DFT results

We ran MACE-MPA-0 (machine-learned potential) on TiTaIn2 in P4/mmm, #123 and found that its C44 is 85.18 GPa, its Poisson's ratio ν_H in the Hill approximation is 0.317, its polycrystalline longitudinal sound velocity is 4.463 km/s, its S-wave velocity of the polycrystalline material is 2.313 km/s and its Debye temperature from elastic constants is 287.9 K.

When Fe4Al3GaGe4 in I4mm, #107 is calculated with LDA (remark: doubtful: it includes the strain energy of another functional's geometry), the ΔE_mix vs. P4/nmm FeAlGe and P4/nmm FeGaGe is 0.061 meV/atom.

We ran PET-MAD-S 1.6 (machine-learned potential) on MgTi2Zr in P4mm and found that its bulk modulus B_0 is 73 GPa.

We ran SevenNet-0 (machine-learned potential) on Al2Te3 (aluminum telluride) in Cm, #8 and found that its volume is 32.6 Å3/atom.

We ran HSE06 on Y2PdAg in P4/mmm, #123 (+1% equibiaxial strain in (110)) (remark: without LO-TO splitting) and found that its top zone-centre optical mode is 163 cm-1.

We ran HSE06 on GeRu2O6 in P-31m, #162 and found that its calculated band gap is 0.00 eV.

We ran rev-vdW-DF2 on LaCoSi in I4_1md, #109 (constrained to the LaPdSi lattice) and found that its electronic density of states near the Fermi level (within about 0.2 eV) is 1.184 states/eV per atom.

When In5As4Sb in R3m, #160 is calculated with PET-MAD-S 1.6 (machine-learned potential) (remark: without LO-TO splitting), the top zone-centre optical mode is 224 cm-1.

When Ba6SeSTe4 in C2/m, #12 is calculated with PET-MAD-S 1.6 (machine-learned potential), the G_H is 20.34 GPa, the isotropic Young's modulus in the Voigt–Reuss–Hill (VRH) scheme is 50.81 GPa, the Poisson's ratio ν_H in the Hill approximation is 0.249, the polycrystalline longitudinal sound velocity is 3.506 km/s, the S-wave velocity of the polycrystalline material is 2.026 km/s and the Debye temperature from elastic constants is 195.2 K.

We ran HSE06 on HfIr in Pmma, #51 (remark: without LO-TO splitting) and found that its top zone-centre optical mode is 165 cm-1.

When Na4Be4AsP3 in I4mm, #107 (under 9 GPa) is calculated with PBEsol (remark: without LO-TO splitting), the top zone-centre optical mode is 633 cm-1.

We ran HSE06 on chalcopyrite zinc germanium nitride and found that its calculated E_g^dir is 3.018 eV, its directional harmonic mean hole mass ⟨1/m_h*⟩⁻¹ is 0.498 mₑ, its G_H is 105.2 GPa, its isotropic Young's modulus in the Voigt–Reuss–Hill (VRH) scheme is 265.8 GPa, its C11 is 273.6 GPa and its C12 is 136.9 GPa. Experimentally, ZnGeN2 (orthorhombic, Pna21) has a band gap of 3.3 eV (direct).

We ran r²SCAN on Fe2O5 in C2/m, #12 (remark: not the ground state) and found that its electronic density of states near the Fermi level (within about 0.2 eV) is 0.248 states/eV per atom, its spin polarisation of the electronic states near the Fermi level is -66.96 % and its highest spin moment of any atom is 2.127 Bohr magnetons.

We ran MVS on Cd5S3Se2 in I-4m2, #119 and found that its calculated band gap is 1.95 eV.

We ran PBEsol on InAl4N2Sb3 in R3m, #160 and found that its volume is 21.7 Å3/atom.

When HfMoS3Te in P3m1, #156 is calculated with r2SCAN+D3(BJ), the volume is 21.3 Å3/atom.

When YScAl2N4 in C2/m (+1.5% biaxial strain in the (001) plane) is calculated with PET-OMat-S+D3(BJ) (machine-learned potential), the strain-induced change in total energy is 4.374 meV/atom and the mean in-plane normal stress in the tension-positive convention is 4.441 GPa.

We ran HSE06 on ScRhPt2 in P4/mmm, #123 and found that its frequency of the lowest Γ-point optical mode (negative values denote imaginary frequencies) is 121.0 cm-1.

When LaGe5 in Immm, #71 (+2.25% equibiaxial strain in (100)) is calculated with vdW-DF3-opt1, the electronic density of states near the Fermi level (within about 0.2 eV) is 0.439 states/eV per atom, the strain-induced change in total energy is 8.760 meV/atom and the mean in-plane normal stress in the tension-positive convention is 3.017 GPa.

We ran TASK on CuBSSe in Cc, #9 and found that its directional harmonic mean hole mass ⟨1/m_h*⟩⁻¹ is 0.399 mₑ.

We ran PBEsol on BaLaZn2Sn2 in P-3m1, #164 and found that its C33 is 60.94 GPa, its C44 is 32.00 GPa, its Drude ħω_p (rms average over x, y and z) is 2.324 eV, its unscreened plasma energy in the basal plane is 2.793 eV, its product of resistivity and electron mean free path, averaged over directions is 30.73 10⁻¹⁶ Ω m² and its basal-plane resistivity scaling figure of merit (ρ_0λ) is 21.24 10⁻¹⁶ Ω m².

When TiSnTaSe6 in P3m1, #156 is calculated with rVV10, the volume is 24.2 Å3/atom.

When Si4GeC3 in P-43m is calculated with r²SCAN, the volume is 12.7 Å3/atom.

We ran vdW-DF-cx on Cs2Au2TeSe5 in C2 (remark: doubtful: it includes the strain energy of another functional's geometry) and found that its ΔE_mix vs. C2/c CsAuSe3 and C2/c CsAuTe3 is -3.47 meV/atom.

When PbMnF6 in R-3, #148 is calculated with MACE-MPA-0 (machine-learned potential) (remark: without LO-TO splitting), the top zone-centre optical mode is 531 cm-1.

We ran LDA on BiAlO2S in P4mm, #99 and found that its bulk modulus B_0 is 119 GPa.

We ran HSE06+BSE on β-gallium oxide and found that its refractive index at 589 nm including excitonic effects is 1.984. In the lab, Ga2O3 (C2/m) shows a refractive index of 1.93.

When YSc3In2N6 in P3m1, #156 (+4.5% equibiaxial strain in (10-10)) is calculated with HSE06, the calculated band gap is 1.34 eV.

We ran PBEsol on CsKSe in R-3m, #166 (remark: without LO-TO splitting) and found that its top zone-centre optical mode is 128 cm-1.

When Zr4CSb2P in P-3m1, #164 is calculated with PET-OMat-S (machine-learned potential), the volume is 19.7 Å3/atom.

When MgSn2S2Se in Immm, #71 is calculated with SevenNet-l3i5 (machine-learned potential), the frequency of the lowest Γ-point optical mode (negative values denote imaginary frequencies) is -79.46 cm-1.

We ran r²SCAN on InAl4SbP4 in Cm, #8 and found that its calculated density is 3.370 g/cm^3, its mean nearest-neighbour (NN) spacing is 2.413 Å, its lattice constant a is 13.36 Å, its unit-cell parameter b is 4.026 Å, its unit-cell edge length c is 9.851 Å and its conventional unit-cell parameter β is 119.4 °.